| Formula | Space group | Case | Functional | Remark | Result |
|---|---|---|---|---|---|
| SnNiHf4 | P4/mcc | (101)-oriented surface, 8.4 Å film | vdW-DF3-opt2 | - | near-Fermi-level density of states (DOS, window half-width ≈ 0.2 eV) 1.149 states/eV per atom |
| InRh5Ta4 | P4/mmm | - | MS0 | - | near-Fermi-level density of states (DOS, window half-width ≈ 0.2 eV) 0.704 states/eV per atom |
| TiSiNbGe3 | C2 | (100)-oriented surface, 4.3 Å film | r2SCAN | - | near-Fermi-level density of states (DOS, window half-width ≈ 0.2 eV) 0.338 states/eV per atom |
| SnPdAuAg | F-43m | (110)-oriented surface, 13.8 Å film | r2SCAN | - | near-Fermi-level density of states (DOS, window half-width ≈ 0.2 eV) 0.332 states/eV per atom |
| W2VCN2 | P-6m2 | (11-20)-oriented surface, 7.1 Å film | r2SCAN | - | near-Fermi-level density of states (DOS, window half-width ≈ 0.2 eV) 0.502 states/eV per atom |
| Hg5Mn2 | - | (100)-oriented slab, about 10 Å thick, with Ag for the outermost Hg | r2SCAN | - | near-Fermi-level density of states (DOS, window half-width ≈ 0.2 eV) 0.471 states/eV per atom; spin polarisation of the electronic states near the Fermi level -12.73 %; maximum local spin moment 4.124 Bohr magnetons |
| BiAg5Te6 | C2/m | (010)-oriented surface, 18.6 Å film | r2SCAN+SOC | - | near-Fermi-level density of states (DOS, window half-width ≈ 0.2 eV) 0.549 states/eV per atom |
| Ga3Fe7 | C2/m | (110)-oriented surface, 10.5 Å film | r2SCAN | - | near-Fermi-level density of states (DOS, window half-width ≈ 0.2 eV) 0.477 states/eV per atom; maximum local spin moment 3.000 Bohr magnetons |
| In4ZnCa | - | (110)-oriented slab, about 13 Å thick (on the ordered crystal's own axes), with Li for the outermost Ca | GAM | - | near-Fermi-level density of states (DOS, window half-width ≈ 0.2 eV) 0.417 states/eV per atom |
| Ta5Mo2 | R-3m | (0001) surface, 6.5 Å film | LDA | - | near-Fermi-level density of states (DOS, window half-width ≈ 0.2 eV) 1.551 states/eV per atom |
| ScLa4Mg3 | P4/mmm | (110)-oriented surface, 8.2 Å film | PBEsol | - | near-Fermi-level density of states (DOS, window half-width ≈ 0.2 eV) 1.397 states/eV per atom |
| AgAuSr | Pnma | (110)-oriented surface, 7.9 Å film | HSE06 | - | near-Fermi-level density of states (DOS, window half-width ≈ 0.2 eV) 0.375 states/eV per atom |
| Mg5In6Ga | Immm | (001) surface, 20.2 Å film | PBEsol | doubtful | near-Fermi-level density of states (DOS, window half-width ≈ 0.2 eV) 0.395 states/eV per atom |
| RhRu | P-3m1 | (10-10)-oriented surface, 9.3 Å film | HSE06 | - | near-Fermi-level density of states (DOS, window half-width ≈ 0.2 eV) 0.861 states/eV per atom |
| GaRhFeRu | F-43m | - | WC | - | near-Fermi-level density of states (DOS, window half-width ≈ 0.2 eV) 0.513 states/eV per atom; Fermi-surface average of vF 3.492 10⁵ m/s; spin polarisation of the electronic states near the Fermi level 76.30 %; maximum local spin moment 3.038 Bohr magnetons |
| Ni5Ge | - | (100) film, about 11 Å thick, with Pd for the outermost Ni | LDA | - | near-Fermi-level density of states (DOS, window half-width ≈ 0.2 eV) 1.336 states/eV per atom; spin polarisation of the electronic states near the Fermi level -7.46 %; maximum local spin moment 0.068 Bohr magnetons |
| AlInSr6 | I4/mmm | - | PBEsol | - | near-Fermi-level density of states (DOS, window half-width ≈ 0.2 eV) 0.997 states/eV per atom; Voigt–Reuss–Hill shear modulus 11.54 GPa; Hill-averaged Young's modulus 28.59 GPa; stiffness matrix element C11 35.49 GPa; stiffness matrix element C12 7.35 GPa; stiffness matrix element C13 13.77 GPa |
| RhMo2Ta3 | Cmmm | (010)-oriented surface, 6.7 Å film | r2SCAN | - | near-Fermi-level density of states (DOS, window half-width ≈ 0.2 eV) 0.951 states/eV per atom |
| CuAg6 | R-3m | (11-20)-oriented surface, 7.1 Å film | HISS | - | near-Fermi-level density of states (DOS, window half-width ≈ 0.2 eV) 0.236 states/eV per atom |
| FeMn5 | Cmmm | (010)-oriented surface, 10.6 Å film | PBEsol | doubtful | near-Fermi-level density of states (DOS, window half-width ≈ 0.2 eV) 1.527 states/eV per atom; spin polarisation of the electronic states near the Fermi level 2.28 %; maximum local spin moment 1.883 Bohr magnetons |
| Rh2ZrHf3 | P4/mmm | (110)-oriented surface, 6.9 Å film | HSE06 | - | near-Fermi-level density of states (DOS, window half-width ≈ 0.2 eV) 0.627 states/eV per atom |
| Au4MnY | - | (110)-oriented slab, about 8 Å thick | PBEsol | - | near-Fermi-level density of states (DOS, window half-width ≈ 0.2 eV) 0.509 states/eV per atom; spin polarisation of the electronic states near the Fermi level -23.57 %; maximum local spin moment 4.112 Bohr magnetons |
| Sn4RhLa2 | Amm2 | (110)-oriented surface, 4.8 Å film | HSE12s | - | near-Fermi-level density of states (DOS, window half-width ≈ 0.2 eV) 0.476 states/eV per atom |
| Ca3Pd2In3Ge | P-62m | - | HSE06 | doubtful | near-Fermi-level density of states (DOS, window half-width ≈ 0.2 eV) 0.310 states/eV per atom |